DFT results

Compound & Case & Functional & Vacuum level offset between the modified and unmodified surfaces (modified minus unmodified), referenced to the bulk-like region of the slab [eV] \\
\hline
hydroxylated monoclinic HfO2(001), with 7.6 bridging OH per nm², after replacing 5.7 OH per nm² by Br & 1.05 nm² cell & HSE06//r2SCAN+rVV10 & 1.49 \\